Task: estimate the PBE+D3(BJ) result for Mg3S2Se (P-3m1, trigonal).
Answer: crystal density 3.324 g/cm³, mean nearest-neighbour distance 2.608 Å, unit-cell edge length a 3.705 Å, lattice parameter c 9.078 Å and average of the 2 shortest interatomic distances from the Mg site 2.596 Å

Task: estimate the PET-OMat-S (machine-learned potential) result for CsRbAl2Cl6 (F-43m).
Answer: ΔE_f -1.67 eV per atom